Computed values

With RPBE on r2SCAN+rVV10 geometries, we obtain for a short-circuited capacitor of monoclinic P21/c HfO2 (001) between O-terminated RuO2(100) electrodes (8 cation planes thick, clamped to the polar phase's lattice, twofold axis a along the polar phase's long axis, rutile RuO2 strained to fit the film, single domain) (remark: not checked against measurements; an electrode reconstructed; an interface reacted; an energy is sensitive to spin; an electrode reconstructed in the reference capacitor) an energy relative to the same capacitor with a polar film of -45 meV per formula unit and a part of the energy relative to the polar capacitor that comes from the two interfaces and the field of 0.31 J/m².